Simulation summary

With WC, we obtain for SnCu [R3̄m] (remark: doubtful: it includes the strain energy of another functional's geometry) a structural energy difference relative to the P63/mmc form of 184.5 meV atom⁻¹.
With r2SCAN, we obtain for Ti₂InN [R3̄m] a structural energy difference relative to the P63/mmc form of 37.02 meV atom⁻¹.